We ran DFT (PBEsol) on cubic perovskite lead titanate (started as Pmmm) and found that its lowest optical phonon at the zone centre (negative if imaginary) is -148.7 cm⁻¹.
We ran rVV10 on InB2N2P (space group Cm) and found that its lowest optical phonon at the zone centre (negative if imaginary) is -84.98 cm⁻¹.
In the lab, unstrained AlF3 (R-3c) shows a refractive index of 1.376. We ran DFT (PBEsol) on cubic aluminum fluoride (+3% uniaxial strain along [001], other dimensions held) and found that its lowest optical phonon at the zone centre (negative if imaginary) is 214.6 cm⁻¹, its mean electronic relative permittivity is 1.915, its long-wavelength refractive index (mean over directions) is 1.384 and its birefringence (extraordinary less ordinary index) is 0.007.
When AgPt3B (space group P6/mmm) is calculated with PET-OMat-S (machine-learned potential), the lowest optical phonon at the zone centre (negative if imaginary) is 33.06 cm⁻¹.
We ran DFT (PBE) on LiScCoH5 (space group P4/nmm) (-1.5% biaxial strain in the (001) plane) and found that its lowest optical phonon at the zone centre (negative if imaginary) is 153.3 cm⁻¹.
We ran DFT (PBEsol) on WZ indium arsenide and found that its lowest optical phonon at the zone centre (negative if imaginary) is 37.70 cm⁻¹.
We ran MACE-MPA-0 (machine-learned potential) on ordered Ba0.5Ca0.5CdO2 (space group P4/mmm) and found that its lowest optical phonon at the zone centre (negative if imaginary) is -130.4 cm⁻¹.
We ran DFT (PBE) on D022 vanadium trialuminide and found that its lowest optical phonon at the zone centre (negative if imaginary) is 214.6 cm⁻¹.
When unstrained BeO (P63mc) is measured, the electronic permittivity is 2.95 (square of refractive index). When bromellite (beryllium oxide) (+3% uniaxial strain along [0001]) is calculated with DFT (PBEsol), the lowest optical phonon at the zone centre (negative if imaginary) is 315.4 cm⁻¹ and the mean electronic relative permittivity is 3.136.
When ordered Hf0.75Ti0.25Se2 (space group P-4m2) is calculated with MACE-MPA-0+D3(BJ) (machine-learned potential), the lowest optical phonon at the zone centre (negative if imaginary) is -39.44 cm⁻¹.
When a 2D sheet of Sb2SeTe2 (+4.8% biaxial strain in its plane) is calculated with r2SCAN meta-GGA, the lowest optical phonon at the zone centre (negative if imaginary) is 20.24 cm⁻¹.
When MgHfAgTl (space group F-43m) is calculated with DFT (PBEsol), the lowest optical phonon at the zone centre (negative if imaginary) is 98.30 cm⁻¹.
In the lab, unstrained TiO2 (rutile, P42/mnm) shows an electronic permittivity of 7.37 (weighted mean over directions) and a refractive index of 2.903 (at 589 nm, higher of two principal indices). When rutile (titanium dioxide) (-2.4% biaxial strain in the (100) plane) is calculated with DFT (PBEsol), the lowest optical phonon at the zone centre (negative if imaginary) is 115.3 cm⁻¹, the mean electronic relative permittivity is 7.833 and the long-wavelength refractive index (mean over directions) is 2.799.
When Cr2Se3 (space group R-3) (on the lattice of Cr2S3) is calculated with MACE-MPA-0 (machine-learned potential), the lowest optical phonon at the zone centre (negative if imaginary) is 98.68 cm⁻¹.
We ran PBE+D3(BJ) on AsTaCl8 (space group P2) and found that its lowest optical phonon at the zone centre (negative if imaginary) is -32.68 cm⁻¹.
We ran rigid-ion Morse (force field) on Ba2SnTiO6 (space group Fm-3m) (+2% biaxial strain in the (001) plane, other dimensions held) and found that its lowest optical phonon at the zone centre (negative if imaginary) is 117.0 cm⁻¹.
We ran DFT (PBEsol) on Pt2Al3 (space group P-3m1) (-1.6% biaxial strain in the (0001) plane) and found that its lowest optical phonon at the zone centre (negative if imaginary) is 115.3 cm⁻¹.
We ran MACE-MPA-0 (machine-learned potential) on γ-CuTi-type ZrAg (remark: doubtful: it relaxed to a cell whose proportions differ from the given one's by over 8%) and found that its lowest optical phonon at the zone centre (negative if imaginary) is 117.1 cm⁻¹.
When indium monotelluride (space group I4/mcm) is calculated with DFT (PBE), the lowest optical phonon at the zone centre (negative if imaginary) is -72.77 cm⁻¹.
We ran DFT (PBEsol) on ordered PbSe0.5Te0.5 (space group R-3m) and found that its lowest optical phonon at the zone centre (negative if imaginary) is 46.33 cm⁻¹.
We ran PW91 on zincblende cadmium telluride (+1.6% uniaxial strain along [001]) and found that its lowest optical phonon at the zone centre (negative if imaginary) is 130.2 cm⁻¹.
When Al2PAs (space group Cm) (on the lattice of Ga2PAs) is calculated with DFT (PBE), the lowest optical phonon at the zone centre (negative if imaginary) is 80.97 cm⁻¹, the mean electronic relative permittivity is 8.828 and the long-wavelength refractive index (mean over directions) is 2.971.
When rhombohedral graphite (carbon) (-1% biaxial strain in the (0001) plane) is calculated with DFT-LDA, the lowest optical phonon at the zone centre (negative if imaginary) is 876.4 cm⁻¹.
We ran DFT (PBE) on 4H-Si (space group P63/mmc) and found that its lowest optical phonon at the zone centre (negative if imaginary) is 88.18 cm⁻¹.